First-principles data

We ran RPBE on B₂NP [P3m1, no. 156] and found that its lowest zone-centre optic mode frequency (negative when imaginary) is 277.2 1/cm. When B₃PAs₂ [Imm2, no. 44] (+0.8% biaxial strain in the (100) plane) is calculated with rev-vdW-DF2, the lowest zone-centre optic mode frequency (negative when imaginary) is 181.1 1/cm. We ran MACE-MPA-0 (machine-learned potential) on SrAlSn [P6₃/mmc, no. 194] (on the lattice of SrGaSn) and found that its lowest zone-centre optic mode frequency (negative when imaginary) is 41.46 1/cm. When VCo₂Si₆ [P-3m1, no. 164] is calculated with MACE-MPA-0 (machine-learned potential), the lowest zone-centre optic mode frequency (negative when imaginary) is 119.8 1/cm. We ran r²SCAN+rVV10 on SiC [P-6m2] (+3.6% biaxial strain in the (0001) plane, other dimensions held) and found that its lowest zone-centre optic mode frequency (negative when imaginary) is 61.41 1/cm. We ran DFT-PBEsol on Au₂AlSn [P-6m2, no. 187] (-2.25% uniaxial strain along [0001], other dimensions held) and found that its lowest zone-centre optic mode frequency (negative when imaginary) is 48.62 1/cm. When Ga₄PAs₃ [P-43m, no. 215] is calculated with GFN1-xTB (tight binding), the lowest zone-centre optic mode frequency (negative when imaginary) is 67.19 1/cm. When Co₆PdNi [Pm, no. 6] is calculated with EAM (force field), the lowest zone-centre optic mode frequency (negative when imaginary) is 75.43 1/cm. We ran DFT-PBEsol on WNi2Al [Fm-3m] and found that its lowest zone-centre optic mode frequency (negative when imaginary) is 153.4 1/cm. We ran DFT-PBEsol on InAlPSb [Pmm2, no. 25] (-1.2% uniaxial strain along [001]) and found that its lowest zone-centre optic mode frequency (negative when imaginary) is 61.37 1/cm. We ran GFN1-xTB (tight binding) on InGa₂As₃ [I-4m2, no. 119] (-0.8% biaxial strain in the (001) plane) and found that its lowest zone-centre optic mode frequency (negative when imaginary) is 33.08 1/cm. We ran PET-OMAD-S (machine-learned potential) on CsRbPb₂I₆ [P4/mmm, no. 123] and found that its lowest zone-centre optic mode frequency (negative when imaginary) is -30.55 1/cm. We ran PW91 on tetragonal WSi2 [I4/mmm] (-2.4% biaxial strain in the (001) plane) and found that its lowest zone-centre optic mode frequency (negative when imaginary) is 276.3 1/cm. When 1T-PtS₂ is calculated with GFN1-xTB (tight binding), the lowest zone-centre optic mode frequency (negative when imaginary) is -243.5 1/cm. We ran DFT-r2SCAN on a sheet of VSe2 and found that its lowest zone-centre optic mode frequency (negative when imaginary) is 145.7 1/cm. When a 2D sheet of ZrSe₂ is calculated with DFT-PBEsol, the lowest zone-centre optic mode frequency (negative when imaginary) is 110.2 1/cm.